DFT results

With r2SCAN+rVV10, we obtain for C14H12N2O4Pb [P-1, triclinic] an energy of formation of -0.32 eV/atom.

Calculations on Br7 Na3 Pu1 [Cm, monoclinic] with r2SCAN+rVV10 yield an energy of formation of -1.63 eV/atom.

Calculations on Au1 Ga4 Pd3 [R3, rhombohedral] with r²SCAN yield an energy of formation of -0.53 eV/atom.

With r2SCAN+rVV10, we obtain for RbLa2CuSe4 [Cmcm] an energy of formation of -1.82 eV/atom.

With r²SCAN, we obtain for In1 Rh6 Zr5 [Immm, orthorhombic] an energy of formation of -0.81 eV/atom.

With r2SCAN+rVV10, we obtain for As1 Bi2 P1 Sr6 [P2_1/c, monoclinic] an energy of formation of -1.23 eV/atom.

With r2SCAN+rVV10, we obtain for As2 Gd1 Y1 [R-3m, rhombohedral] an energy of formation of -1.80 eV/atom.

With r²SCAN, we obtain for In4 Ni1 Sr1 [Cmcm, orthorhombic] an energy of formation of -0.40 eV/atom.

With r2SCAN+U, we obtain for NaCoPO4 [P21/c] an energy of formation of -2.23 eV/atom.

Calculations on Ce1 Ge4 Ni9 [I4/mcm, tetragonal] with r²SCAN yield an energy of formation of -0.38 eV/atom.

With r²SCAN, we obtain for K1 Np1 O6 Pb2 [C2/m, monoclinic] an energy of formation of -2.04 eV/atom.

Calculations on VWCrMn [F-43m] with r²SCAN yield an energy of formation of 0.02 eV/atom.